Computed values

When Nb2Mo3 (#12) (+2% uniaxial strain along [100], other dimensions held) is calculated with DFT-r2SCAN, the average nearest-neighbor distance ⟨d_NN⟩ is 2.768 Å, the shortest Mo nearest-neighbour distance is 2.747 Å and the longest Mo bond length in the first coordination shell is 2.839 Å. When TiMo (#166) is calculated with DFT-r2SCAN, the density of states N(E) averaged over approximately E_F ± 0.2 eV is 1.143 states/eV per atom, the average electron speed at the Fermi level is 4.198 10⁵ m/s and the energy relative to the Cmmm phase is 272.2 meV atom⁻¹.